monoclinic hafnium(IV) oxide [P2_1/c], pair made of Si incorporated on the Hf sublattice and an interstitial Cu atom, charge 0, spin 1/2, about C1 symmetry, nucleus: O with 1 Si at 1.64 Å and 2 Hf at 2.10 to 2.17 Å, 3.36 Å from the atom with the most spin; HSE06; ¹⁷O isotropic hyperfine coupling constant -32.8 MHz; uniaxial hyperfine constant b of the oxygen-17 nucleus (A∥ = a + 2b) -6.27 MHz; CQ(¹⁷O) -2.79 MHz; electric field gradient asymmetry parameter 0.69; N↑ − N↓ in the atom's Voronoi cell 0.037 electrons; atomic s spin population ρs (PAW sphere) 0.004 electrons
HfZrO4 [Pc], Al on Zr's site next to F on O's site, polar orthorhombic phase, Hf and Zr in alternate (001) planes, charge +1, spin 1/2, on the O site with 2 Hf and 1 Zr at a mean 2.11 Å, about C1 symmetry, nucleus: O with 2 Zr at 2.00 to 2.25 Å and 1 Hf at 2.13 Å, 2.78 Å from the atom with the most spin; PBEsol on HSE06 geometries (remark: a lower, rearranged state exists); ¹⁷O isotropic hyperfine coupling constant -4.60 MHz; uniaxial hyperfine constant b of the oxygen-17 nucleus (A∥ = a + 2b) -7.89 MHz; CQ(¹⁷O) 1.37 MHz; N↑ − N↓ in the atom's Voronoi cell 0.049 electrons